First-principles data

Calculations on hexagonal ZnHf<sub>3</sub>N<sub>2</sub> (P6<sub>3</sub>/mmc) with DFT (r2SCAN) yield a formation energy of -1.32 eV/atom.

With DFT (r2SCAN), we obtain for MnCo2Ni8 (C2/m) a formation energy of -0.06 eV/atom.

Calculations on hexagonal CaBi (P6<sub>3</sub>/mmc) with DFT (r2SCAN) yield a formation energy of -0.94 eV/atom.

With r2SCAN+rVV10, we obtain for triclinic TlGeF<sub>3</sub> (P1) a formation energy of -2.13 eV/atom.

Calculations on rhombohedral NiMo<sub>17</sub>N<sub>36</sub> (R3m) with DFT (r2SCAN) yield a formation energy of -0.31 eV/atom.

Calculations on tetragonal Cu<sub>6</sub>SnWS<sub>8</sub> (P-4m2) with DFT (r2SCAN) yield a formation energy of -0.44 eV/atom.

Calculations on Y2O2Te (I4/mmm) with DFT (r2SCAN) yield a formation energy of -3.25 eV/atom.

Calculations on orthorhombic Y<sub>2</sub>GaP (Cmcm) with DFT (r2SCAN) yield a formation energy of -1.31 eV/atom.

Calculations on Lu3Fe2Ge7 (Cmmm) with DFT (r2SCAN) yield a formation energy of -0.39 eV/atom.

With r2SCAN+rVV10, we obtain for rhombohedral BiMg<sub>2</sub>FeO<sub>6</sub> (R3) a formation energy of -1.98 eV/atom.

Calculations on hexagonal LaTaSi<sub>3</sub> (P6<sub>3</sub>/mmc) with DFT (r2SCAN) yield a formation energy of -0.64 eV/atom.

With DFT (r2SCAN), we obtain for Hf3Nb3N (Fd-3m) a formation energy of -0.52 eV/atom.

With DFT (r2SCAN), we obtain for orthorhombic Be<sub>36</sub>(CPN)(CN<sub>2</sub>)<sub>35</sub> (Fmm2) a formation energy of -0.51 eV/atom.

With DFT (r2SCAN), we obtain for HfNi5 (F-43m) a formation energy of -0.32 eV/atom.

Calculations on Sc6GeSe5 (C2/m) with r2SCAN+rVV10 yield a formation energy of -1.75 eV/atom.

Calculations on monoclinic Ag<sub>8</sub>ScGa<sub>7</sub>O<sub>16</sub> (C2/m) with r2SCANh yield a formation energy of -1.55 eV/atom.

With DFT (r2SCAN), we obtain for triclinic Ba<sub>4</sub>TiN<sub>4</sub> (P-1) a formation energy of -1.02 eV/atom.

With HSE06+D3, we obtain for rhombohedral CaBi<sub>2</sub>S<sub>4</sub> (R-3m) a formation energy of -0.97 eV/atom.

With r2SCAN+rVV10, we obtain for orthorhombic Sr<sub>2</sub>F<sub>5</sub> (Ibam) a formation energy of -3.67 eV/atom.

With DFT (r2SCAN), we obtain for tetragonal Rh<sub>5</sub>InAl<sub>4</sub> (P4/mmm) a formation energy of -1.03 eV/atom.

Calculations on Ho3Pt2Ga9 (Immm) with DFT (r2SCAN) yield a formation energy of -0.76 eV/atom.

With r2SCAN+rVV10, we obtain for Pb4Sb3 (R-3m) a formation energy of -0.03 eV/atom.

With DFT (r2SCAN), we obtain for monoclinic Mn<sub>4</sub>Al<sub>3</sub> (C2/m) a formation energy of -0.17 eV/atom.

Calculations on Ba3BiN (P63/mmc) with r2SCAN+rVV10 yield a formation energy of -1.09 eV/atom.